Computed values

formula	space group	case	method	remark	result
TaFeN2	P-6m2	-	PBE	-	DOS near E_F (about ±0.2 eV) 0.327 states/eV per atom; spin polarisation near the Fermi level 48.51 %; maximum spin magnetic moment on a single atom 3.010 μB
TaNbC2	P-6m2	(11-20) surface, 9.2 Å film	PBE	-	DOS near E_F (about ±0.2 eV) 0.345 states/eV per atom
PbS	-	(001) film, about 12 Å thick	rVV10	-	electron affinity (EA) 3.27 eV
HfCl4	P2/c	-	r2SCAN+D3(BJ)	doubtful	directionally averaged hole effective mass (harmonic mean) 1.719 m₀